DFT results

[rev-vdW-DF2] single tantalum solute atom on a substitutional site 2.5 Å below the (111) surface of molybdenum: Ta height above the topmost atoms of the clean surface = -2.46 Å, Ta displacement from the ideal lattice site = 0.01 Å, nearest-neighbor Ta–Mo distance = 2.54 Å, Bader net atomic charge Q(Ta) = 0.61 e, Δr_max (host atoms) = 0.08 Å
[rev-vdW-DF2] Ta-substituted ZrSi₂(021) (Si-terminated, one Si → Ta, site depth 5.6 Å), axes c < a < b, Ta relaxes off the site: Ta height above the topmost atoms of the clean surface = -5.91 Å, Ta displacement from the ideal lattice site = 0.86 Å, nearest-neighbor Ta–Si distance = 2.71 Å, nearest-neighbor Ta–Zr distance = 2.77 Å, Bader net atomic charge Q(Ta) = 0.31 e, Δr_max (host atoms) = 0.42 Å